DFT results

Within M11, GaAl3As3P [Pmm2] is found to have a calculated band gap of 6.16 eV. AuCu2Sn [Amm2] was studied in AM05, where its calculated band gap equals 0.00 eV. V3Ru [Cmcm] (on the lattice of Ti3Ru) was studied in r2SCAN, where its average nearest-neighbor distance equals 2.689 Å and its ⟨dNN⟩ (V site, 14-fold coordination) equals 2.904 Å. Zr3NiO [Cmcm] (+1.5% biaxial strain in the (010) plane, other dimensions held) was studied in optB88-vdW, where its electronic density of states near the Fermi level (within about 0.2 eV) equals 0.714 states/eV per atom. Within HSE06, Ti3AuN [Pm-3m] (+1% biaxial strain in the (001) plane) is found to have a calculated band gap of 0.00 eV. TaW5 [Cmmm] was studied in TPSS, where its electronic density of states near the Fermi level (within about 0.2 eV) equals 0.363 states/eV per atom. Within r2SCAN, Mg3Ge2CN6 [C2/m] is found to have an effective mass of electrons of 0.48 m_e. ordered PtI0.5Br1.5 [P1] was studied in HSE06, where its calculated direct band gap equals 2.482 eV.